Computed values

## Hf₃SeS₂ (Cmcm)
r²SCAN results
average nearest-neighbor distance around S (CN = 6): 2.633 Å

## ZnMg₂O₃ (Cc), +2.4% biaxial strain parallel to (001)
PBEsol results
average volume per atom: 12.2 A^3/atom